| crystal | space group | system | theory | net magnetic moment [μB/atom] |
|---|---|---|---|---|
| MgMnSn2O6 | R3 | - | r2SCAN | 0.50 |
| Ga2Pu | P6/mmm, No. 191 | - | r2SCAN | 1.88 |
| FeCuBr2I2 | P1, No. 1 | biaxially strained by +2% in the (001) plane | PBEsol+U | 0.00 |
| InAu2Gd2 | P4/mbm, No. 127 | - | PBEsol | 2.86 |
| InNi6 | R-3, No. 148 | - | PBEsol | 0.32 |
| Co5Pt4Mn | P4/m, No. 83 | - | optB88-vdW | 1.24 |
| Mn2Na3SbO6 | C2/m, No. 12 | - | rMS-RPBEl | 0.00 |
| CrCdKBr6 | P312, No. 149 | (0001) plane strained biaxially by +1%, remaining dimensions unchanged | HSE06 | 0.33 |
| GaFe2La | P6_3/mmc, No. 194 | - | optPBE-vdW | 0.64 |
| Al5IrNiCo2Ru | Amm2, No. 38 | - | optB88-vdW | 0.00 |
| rutile manganese dioxide | - | biaxially strained by -0.75% in the (001) plane | r2SCAN | 0.00 |
| Ti3Cu2In3 | P-62m | +0.8% biaxial strain in the (0001) plane | PBEsol | 0.00 |